CaMgZr2N4 (R-3m, rhombohedral) | r2SCAN, of the electrons alone, at long wavelengths | refr. index 2.849 | double refraction 0.357
VBO4 (I-4) | r2SCAN+rVV10 | E_f -2.50 eV per atom
Ba2PtHg (Fm-3m, cubic) | GGA-PBEsol | logarithmically averaged phonon energy ħω_log 5.5 meV | defect-free London length λL 47 nm | superconducting coherence length in the clean limit 501 nm | Fermi-surface variation of the superconducting energy gap Δ 26 % | product λ⟨ω²⟩ of EPC constant and mean square phonon frequency 31 meV²
NaAuIn2 (Cmcm, orthorhombic) | HSE06 with spin-orbit coupling | HSE06+SOC band gap 0.00 eV | signed inversion gap at the HSE06 level (positive if normal, negative if inverted) -1.89 eV | topologically nontrivial band gap calculated with HSE06 0.00 eV